Computed values

* 4H-silicon carbide, B$_{C}$-O$_{C}$ associate, 4H polytype, charge 0, spin 1/2, on the hexagonal site of C and the quasi-cubic site of C, about Cs symmetry, nucleus: Si with 4 C at 1.86 to 1.89 Å, 2.9 Å from the atom with the most spin, mean of 2 alike: HSE site spin magnetisation (Voronoi-cell integration) 0.026 electrons, net s-electron spin within the atom's projector augmented-wave sphere 0.004 electrons, PAW-sphere p spin population of the atom 0.004 electrons, d-orbital spin population in the atom's PAW sphere 0.006 electrons
* quartz (silica) in P3$_2$21, C$_{Si}$-C$_{Si}$ associate, charge +1, spin 1/2, about C1 symmetry, nucleus: Si with 4 O at 1.61 Å, 4.11 Å from the atom with the most spin: DD-PBE0 on HSE06 geometries site spin magnetisation (Voronoi-cell integration) 0.001 electrons
* monoclinic hafnia in P2$_1$/c, Ti$_{i}$, charge +3, spin 1/2, about C1 symmetry, nucleus: Hf with 7 O at 2.00 to 2.29 Å, 3.17 Å from the atom with the most spin: HSE site spin magnetisation (Voronoi-cell integration) 0.005 electrons, d-orbital spin population in the atom's PAW sphere 0.004 electrons
* diamond cubic silicon, Va$_{Si}$-Li$_{i}$ associate, charge +1, spin 1, about Cs symmetry, nucleus: Si with 3 Si at 2.31 to 2.35 Å and 1 Li at 2.46 Å, with the most spin, mean of 2 alike: DD-PBE0 on HSE06 geometries site spin magnetisation (Voronoi-cell integration) 0.323 electrons
* beta-Si3N4 in P63/m, Ti on Si's site next to interstitial H, charge 0, spin 1/2, about Cs symmetry, nucleus: Si with 4 N at 1.73 to 1.74 Å, 4.64 Å from the atom with the most spin: DD-PBE0 on HSE06 geometries site spin magnetisation (Voronoi-cell integration) 0.001 electrons
* sinoite (disilicon dinitride oxide), Va$_{N}$, charge +2, spin 1/2, about C1 symmetry, nucleus: Si with 1 O at 1.59 Å and 2 N at 1.69 to 1.70 Å, with the most spin: HSE (remark: this charge is never the stable one) site spin magnetisation (Voronoi-cell integration) 0.357 electrons, net s-electron spin within the atom's projector augmented-wave sphere 0.028 electrons, PAW-sphere p spin population of the atom 0.079 electrons, d-orbital spin population in the atom's PAW sphere 0.017 electrons
* alpha-germanium, Va$_{Ge}$, at the measured lattice, charge -3, spin 1/2, about C1 symmetry, nucleus: Ge with 4 Ge at 2.46 to 2.51 Å, 5.68 Å from the atom with the most spin: r²SCAN on HSE06 geometries (remark: probably depends on the cell's size; sensitive to the k-mesh) site spin magnetisation (Voronoi-cell integration) 0.018 electrons
* 3C-gallium phosphide, Va$_{Ga}$-Va$_{P}$ associate, charge +1, spin 1/2, about Cs symmetry, nucleus: Ga with 4 P at 2.34 to 2.38 Å, 2.35 Å from the atom with the most spin, mean of 2 alike: HSE site spin magnetisation (Voronoi-cell integration) 0.014 electrons, net s-electron spin within the atom's projector augmented-wave sphere -0.003 electrons, PAW-sphere p spin population of the atom 0.003 electrons, d-orbital spin population in the atom's PAW sphere 0.010 electrons